DFT results

the gas-phase dissociation Al(EtCp)Me2⁻ (rearranged) → AlMe2 + EtCp⁻ was studied in ωB97M-V//ωB97X-D3(BJ) (remark: not checked against measurements; the ion is at best metastable), where its E_diss at 0 K equals 1.63 eV.
the gas-phase dissociation RhCp(CO)(PF3)⁻ → RhCp(CO)⁻ + PF3 was studied in ωB97M-V//ωB97X-D3(BJ) (remark: not checked against measurements), where its E_diss at 0 K equals 1.54 eV.
Within ωB97M-V//ωB97X-D3(BJ), the unimolecular decomposition of the free OsO2F cation to F + OsO2⁺ (remark: not checked against measurements; spin-contaminated) is found to have an E_diss at 0 K of 4.70 eV.
the gas-phase dissociation Mo(NtBu)(NMe2)⁻ → Mo(NMe2)⁻ + NtBu was studied in ωB97M-V//ωB97X-D3(BJ) (remark: not checked against measurements), where its E_diss at 0 K equals 4.82 eV.
Within ωB97M-V//ωB97X-D3(BJ), the gas-phase dissociation Ru(allyl)Cl(CO)3⁻ (rearranged) → Ru(allyl)(CO)3 + Cl⁻ (remark: not checked against measurements) is found to have an E_diss at 0 K of 1.00 eV.
Within ωB97M-V//ωB97X-D3(BJ), the gas-phase release of a singly charged fluorine cation from AlHF2⁺ to form AlHF (remark: not checked against measurements) is found to have an E_diss at 0 K of 12.26 eV.
Within ωB97M-V//ωB97X-D3(BJ), the gas-phase release of a singly charged fluorine cation from ScF2⁺ to form ScF (remark: not checked against measurements; spin-contaminated) is found to have an E_diss at 0 K of 16.82 eV.
the gas-phase dissociation CHF2CN⁻ (much stretched) → CHF2⁻ + CN (parent molecule: difluoroacetonitrile) was studied in ωB97M-V//ωB97X-D3(BJ) (remark: not checked against measurements; the ion is at best metastable; a dipole-bound anion wouldn't show in this basis), where its E_diss at 0 K equals 4.13 eV.
Within ωB97M-V//ωB97X-D3(BJ), the gas-phase dissociation i-C3F7CN⁻ (much stretched) → CF3CF(CF2)CN + F⁻ (parent molecule: heptafluoroisobutyronitrile) (remark: not checked against measurements) is found to have an E_diss at 0 K of 3.22 eV.
Within ωB97M-V//ωB97X-D3(BJ), the gas-phase dissociation RuCl(OH)⁻ → Ru(OH) + Cl⁻ (remark: not checked against measurements) is found to have an E_diss at 0 K of 2.65 eV.
Within ωB97M-V//ωB97X-D3(BJ), the gas-phase dissociation CoF2(OH)⁻ → CoF2 + OH⁻ (remark: not checked against measurements) is found to have an E_diss at 0 K of 3.68 eV.
the gas-phase dissociation ZnEt(OtBu)⁻ → Zn(OtBu) + C2H5⁻ was studied in ωB97M-V//ωB97X-D3(BJ) (remark: not checked against measurements; the ion is at best metastable), where its E_diss at 0 K equals 3.09 eV.
Within ωB97M-V//ωB97X-D3(BJ), the gas-phase dissociation Ru(PhEt)(chd)⁻ → Ru(PhEt)⁻ + chd (PhEt: ethylbenzene, chd: 1,3-cyclohexadiene) (remark: not checked against measurements; the ion is at best metastable) is found to have an E_diss at 0 K of 2.57 eV.
the gas-phase dissociation SiMe(SiH3)⁻ → SiMe + SiH3⁻ was studied in ωB97M-V//ωB97X-D3(BJ) (remark: not checked against measurements), where its E_diss at 0 K equals 2.38 eV.
Within ωB97M-V//ωB97X-D3(BJ), the gas-phase dissociation SiCl3(NMe2)⁺ → SiCl2(NMe2)⁺ + Cl (remark: not checked against measurements) is found to have an E_diss at 0 K of 2.80 eV.
Within ωB97M-V//ωB97X-D3(BJ), the gas-phase dissociation BMeF⁻ → BF + CH3⁻ (remark: not checked against measurements) is found to have an E_diss at 0 K of 2.40 eV.
Within ωB97M-V//ωB97X-D3(BJ), gas-phase elimination of an atomic hydrogen anion from SbH2(SH)⁻ to leave SbH(SH) (remark: not checked against measurements) is found to have an E_diss at 0 K of 2.36 eV.
Within ωB97M-V//ωB97X-D3(BJ), the gas-phase dissociation Hacnac⁺ → CH3NHC(CH)CH3⁺ (rearranged) + CH3CO (parent molecule: 4-methylamino-3-penten-2-one) (remark: not checked against measurements) is found to have an E_diss at 0 K of 1.59 eV.
Within ωB97M-V//ωB97X-D3(BJ), the gas-phase dissociation MoO2Cl(OMe)⁻ → MoO2Cl⁻ + OCH3 (remark: not checked against measurements; unsure, as CCSD(T) disagrees; a ground state's spin is unsure) is found to have an E_diss at 0 K of 3.55 eV.
Within ωB97M-V//ωB97X-D3(BJ), bond cleavage in isolated TaO(OH)2⁻ giving TaO(OH)⁻ + OH (remark: not checked against measurements) is found to have an E_diss at 0 K of 5.47 eV.
the gas-phase dissociation GeCl3(StBu)⁺ → GeCl2(StBu)⁺ + Cl was studied in ωB97M-V//ωB97X-D3(BJ) (remark: not checked against measurements), where its E_diss at 0 K equals 2.03 eV.
the unimolecular decomposition of the free GeCl3I cation to Cl + GeCl2I⁺ was studied in ωB97M-V//ωB97X-D3(BJ) (remark: not checked against measurements), where its E_diss at 0 K equals 1.99 eV.
gas-phase elimination of an atomic chlorine anion from ZrClI⁻ to leave ZrI was studied in ωB97M-V//ωB97X-D3(BJ) (remark: not checked against measurements; a ground state's spin is unsure), where its E_diss at 0 K equals 3.40 eV.
the gas-phase dissociation TiMeCl⁻ → TiCl⁻ + CH3 was studied in ωB97M-V//ωB97X-D3(BJ) (remark: not checked against measurements; a ground state's spin is unsure), where its E_diss at 0 K equals 2.56 eV.